When the etch step (*O)2SiF2 + COF2(g) → (*O)SiF3 + *OCOF (COF2 breaking the Si-O back bond) on (0001) face of alpha-quartz SiO<sub>2</sub> bearing 9.7 geminal silanols per square nanometer (1.44 nm² cell) is calculated with r2SCAN+rVV10, the vacuum-aligned HOMO level of the starting slab is -8.17 eV, the lowest unoccupied level of the slab relative to the vacuum level before reaction is -1.95 eV and the change in outward dipole moment per cell from the initial surface to the adsorbed products is -0.14 e Å. When bare anatase TiO<sub>2</sub>(101) after fluorine-for-oxygen substitution (3.4 O nm⁻² replaced, F:O exchange ratio 2:1) (1.16 nm² cell) is calculated with HSE06//r2SCAN+rVV10, the valence band edge of the slab, referenced to the vacuum level is -9.89 eV and the E<sub>CBM</sub> − E<sub>vac</sub> of the slab is -6.00 eV. When the etch step (*N)2(*NH)SiBr + HF(g) → (*N)2SiBrF···*NH2 (HF adding across the Si-N back bond (to *NH)) on (0001) surface of β-Si<sub>3</sub>N<sub>4</sub> terminated by NH<sub>2</sub> (6.0 nm⁻²) and NH (6.0 nm⁻²) (1.50 nm² cell) is calculated with r2SCAN+rVV10, the vacuum-aligned HOMO level of the starting slab is -4.57 eV, the lowest unoccupied level of the slab relative to the vacuum level before reaction is -0.64 eV and the out-of-plane dipole change per cell at the transition state (relative to the surface before reaction, positive outwards) is -0.07 e Å. When initially bare Si(100), with buckled dimers (p(2×2)), after adsorbing 5.1 HCl per nm² (1.18 nm² cell) is calculated with HSE06//r2SCAN+rVV10 (remark: a rebuilt layer, which a real surface needn't reach; r2SCAN+rVV10 missed its lab check on level shifts), the valence band edge of the slab, referenced to the vacuum level is -6.35 eV and the E<sub>CBM</sub> − E<sub>vac</sub> of the slab is -4.51 eV. When the bare (-111) surface of monoclinic HfO<sub>2</sub> (1.31 nm² cell) is calculated with HSE06//r2SCAN+rVV10, the valence band edge of the slab, referenced to the vacuum level is -7.53 eV and the E<sub>CBM</sub> − E<sub>vac</sub> of the slab is -1.91 eV. We ran r2SCAN+rVV10 on the etch step F2(g) → F (on 1 S) + F (on 3 Mo) (F2 breaking its F-F bond) on monolayer MoS2, with one top S in 16 missing (1.40 nm² cell) (remark: its k-points omit Γ, so the gap may be too wide) and found that its vacuum-aligned HOMO level of the starting slab is -6.07 eV and its lowest unoccupied level of the slab relative to the vacuum level before reaction is -4.85 eV. We ran r2SCAN+rVV10 on the reaction O-H* + Hf(NEtMe)4 → O-Hf(NEtMe)3* + HNEtMe (first ligand exchange) on hydroxylated monoclinic ZrO2(001), with 7.5 bridging OH per nm² (1.07 nm² cell) and found that its vacuum-referenced highest occupied level of the unreacted slab is -7.09 eV, its slab LUMO energy relative to vacuum before the reaction step is -2.70 eV, its energy of the slab's highest occupied state with respect to vacuum after reaction and desorption of any gaseous byproduct is -4.87 eV and its energy of the slab's lowest unoccupied state relative to the vacuum level after reaction and removal of any gas-phase product is -1.93 eV. When the etch step (*Ge)(*GeH)(*Si)SiH + H2O(g) → (*Ge)(*GeH)SiH(OH) + *SiH (H2O breaking the Si-Si back bond) on (2×1) Si<sub>0.5</sub>Ge<sub>0.5</sub>(100) with one hydrogen atom chemisorbed on each atom of the surface dimers (at the Si that starts bonded to H at 1.49, Si at 2.36, Ge at 2.40 and Ge at 2.45 Å, whose 2.36 Å bond breaks, 1.22 nm² cell) is calculated with r2SCAN+rVV10 (remark: its k-points omit Γ, so the gap may be too wide; one random arrangement of the alloy), the vacuum-aligned HOMO level of the starting slab is -5.06 eV and the lowest unoccupied level of the slab relative to the vacuum level before reaction is -3.38 eV. When Cl adsorbed on clean GaAs(110), coverage 11.8 nm⁻² (1.35 nm² cell) is calculated with r2SCAN+rVV10 (remark: a rebuilt layer, which a real surface needn't reach; this method missed its lab check on level shifts), the valence band edge of the slab, referenced to the vacuum level is -6.30 eV and the E<sub>CBM</sub> − E<sub>vac</sub> of the slab is -5.19 eV. When the etch step HBr(g) → Br (on 1 Sn) + H (on 1 O) (HBr splitting its H-Br bond, starting over Sn and O) on rutile-structured SnO<sub>2</sub> (110) surface without adsorbates (1.29 nm² cell) is calculated with r2SCAN+rVV10 (remark: sensitive to the slab's thickness), the vacuum-aligned HOMO level of the starting slab is -7.83 eV, the lowest unoccupied level of the slab relative to the vacuum level before reaction is -6.43 eV and the change in outward dipole moment per cell from the initial surface to the adsorbed products is 0.02 e Å. When the etch step *GaF2 + HF(g) → *GaF2-F + H (on 1 F) (HF splitting its H-F bond) on fluorinated β-Ga2O3(010), with 2.9 terminal F and 8.7 bridging F per nm² (at a site with one Ga that starts bonded to F at 1.75, F at 1.99, O at 1.87, O at 1.87 and O at 2.05 Å, 1.37 nm² cell) is calculated with r2SCAN+rVV10 (remark: the surface is metastable, as it has a lower form), the vacuum-aligned HOMO level of the starting slab is -8.95 eV and the lowest unoccupied level of the slab relative to the vacuum level before reaction is -5.68 eV. We ran r2SCAN+rVV10 on mixed H/I-terminated Ge(111), made from the one-H-per-top-Ge-atom surface by replacing 0.8 H per nm² with I (1.25 nm² cell) (remark: this method missed its lab check on level shifts) and found that its valence band edge of the slab, referenced to the vacuum level is -4.80 eV and its E<sub>CBM</sub> − E<sub>vac</sub> of the slab is -4.00 eV. When an inhibitor layer of butanethiol (bound by BuSH + OH* → C4H9S* + H2O) on OH-terminated hexagonal La<sub>2</sub>O<sub>3</sub>(0001) at a coverage of 10.0 OH nm⁻² (1.20 nm² cell, 0.8 molecules per nm²) is calculated with r2SCAN+rVV10 (remark: the slab has a lower form), the energy of the highest occupied electronic state of the slab with respect to the vacuum level is -4.62 eV and the conduction-band edge of the slab with respect to the vacuum level is -0.83 eV. When an inhibitor layer of butylphosphonic acid (bound by BuPO3H2 + OH* → PC4H10O3* + H2O) on Cu2O(100) with 5.6 bridging OH per nm² (a model of copper's native oxide) (1.43 nm² cell, 0.7 molecules per nm²) is calculated with r2SCAN+rVV10, the energy of the highest occupied electronic state of the slab with respect to the vacuum level is -3.94 eV and the conduction-band edge of the slab with respect to the vacuum level is -2.81 eV.